DFT results

According to MS-B86bl, a (010) slab of RhCoCuAl$_{3}$ (Amm2, #38) (6.2 Å film) has a density of states within about 0.2 eV of the Fermi energy of 0.385 states/eV per atom. According to r²SCAN, a (010) slab of Y$_{3}$Pt$_{2}$Ni (P2$_{1}$/m, #11) (8.7 Å film) has a density of states within about 0.2 eV of the Fermi energy of 0.622 states/eV per atom. According to HSE06, a (010) slab of Sc$_{3}$PTe (P2$_{1}$/m, #11) (7.8 Å film) has a density of states within about 0.2 eV of the Fermi energy of 0.540 states/eV per atom. According to HISS, a (11-20) slab of Co$_{2}$PtNiCu$_{4}$ (P3m1, #156) (5.1 Å film) has a density of states within about 0.2 eV of the Fermi energy of 0.263 states/eV per atom, a spin polarisation near the Fermi level of -8.90 % and a highest spin magnetic moment among all atomic sites of 1.980 μB. At the HSE06 level, Zr$_{3}$NbCu$_{2}$ (P4/mmm, #123) shows a density of states within about 0.2 eV of the Fermi energy of 1.035 states/eV per atom. According to PBEsol, the (11-20) surface of Zr2TaMoC4 (R3m) (8.0 Å film) has a density of states within about 0.2 eV of the Fermi energy of 0.377 states/eV per atom. According to PBEsol, a (100) slab of NbPt$_{2}$ (Immm, #71) (7.0 Å film) has a density of states within about 0.2 eV of the Fermi energy of 0.845 states/eV per atom. According to HSE06, the (101) surface of Sc2Cu2In (P4/mbm) (12.3 Å film) has a density of states within about 0.2 eV of the Fermi energy of 0.562 states/eV per atom.